DFT results

Q: What does PBEsol give for the Σ5 (310)[001] symmetric tilt coincidence-site-lattice boundary in CsCl-type RuAl with Cl occupying the Al site (area per solute atom of 0.84 nm²) (remark: not checked against measurements)?
A: The energy change on moving the solute from a substitutional site in bulk RuAl to the most stable segregation site is -1.82 eV.

Q: What does r2SCAN give for Cl in place of Al at the RuAl(110) / TiN(111) (N-terminated) coincidence interface (substituting on the most compressed Al site, one solute atom per 1.64 nm², matched at 13:21 surface cells, rotated by 11.3°, TiN strained by 1.7% and -1.2%) (remark: not checked against measurements; an idealized interface, with no sites tried inside the TiN)?
A: The segregation energy relative to a substitutional site in bulk RuAl (negative = favorable segregation) is -1.17 eV.